tetragonal Si$_7$C in I$\bar{4}$2m, #121 by HSE06 → computed E$_g$^dir 0.995 eV
CuAu-ordered GaAlN2 in P-4m2 by HSE06 → computed E$_g$^dir 4.177 eV
monoclinic WNa$_2$O$_2$F$_4$ in C2/m, #12 by r2SCAN (remark: doubtful) → effective mass of electrons 6.25 m₀
K4H2ClBr in P2/m by PBEsol → formation enthalpy -1.0 eV/atom
rhombohedral SmKSe$_2$ in R$\bar{3}$m, #166, at p = 1 GPa by PBEsol → magnetic moment per atom 1.2 μB/atom
Co4PtNi in P6/mmm, at 12 GPa by LDA → density of states N(E) averaged over approximately E$_F$ ± 0.2 eV 1.141 states/eV per atom, spin polarisation in the vicinity of the Fermi level -75.93 %, max. atomic spin moment m$_s$ 1.676 μB
hexagonal TaNaO$_2$ in P6$_3$/mmc, #194 by MACE-MPA-0 (machine-learned potential) → G$_{VRH}$ 106.8 GPa, Hill-averaged Young's modulus 265.2 GPa, elastic stiffness c11 356.1 GPa, elastic stiffness c12 136.0 GPa, elastic stiffness c13 72.50 GPa, elastic stiffness c33 288.1 GPa
tetragonal AlRb$_2$H$_5$ in P4/mmm, #123 by evGW0@r2SCAN → computed E$_g$^dir 5.391 eV
monoclinic WHf$_2$ in C2/m, #12 by PBEsol → density of states N(E) averaged over approximately E$_F$ ± 0.2 eV 1.228 states/eV per atom, G$_{VRH}$ 60.04 GPa, Hill-averaged Young's modulus 158.2 GPa, Poisson's ratio from the Hill-averaged bulk and shear moduli 0.317, v$_L$ (polycrystal) 3.799 km/s, aggregate shear-wave velocity V$_S$ 1.965 km/s
trigonal BGa$_2$As$_2$Sb in P3m1, #156 by WC → formation enthalpy 0.0 eV/atom
tetragonal Bi$_2$Mg$_2$Sr in I4/mmm, #139, biaxially strained by +1% in the (001) plane by HSE06 (remark: without LO-TO splitting) → highest phonon wavenumber at q = 0 (without LO–TO splitting) 246 1/cm
monoclinic NaAsS$_2$ in Cc, #9 by PET-OMat-S (machine-learned potential) → bulk modulus 16 GPa
CdHg3Te4 in R3m, at 0.5 GPa by PET-MAD-S 1.6 (machine-learned potential) → V/N 35 Å^3/atom
monoclinic ordered Zn$_{0.75}$Cd$_{0.25}$S$_{0.25}$Te$_{0.75}$ in Cm, #8 by r2SCAN → m$_h$* (harmonic average over directions) 0.263 m₀, highest Γ-point phonon frequency of the simulation cell 280.7 1/cm, mixing enthalpy with respect to I$\bar{4}$2m Zn$_4$STe$_3$ and I$\bar{4}$2m Cd$_4$STe$_3$ 6.653 meV/atom
orthorhombic ordered In$_{0.25}$Ga$_{0.5}$Al$_{0.25}$As in Pmm2, #25 by GW (G0W0@HSE06) → computed E$_g$^dir 1.593 eV
cubic BP, under uniaxial strain of +2% in the [110] direction, other dimensions fixed by r2SCAN+D3(BJ)-ATM → ε(0) 9; vs expt.: unstrained BP (cubic, F-43m): static permittivity 11 (298 K)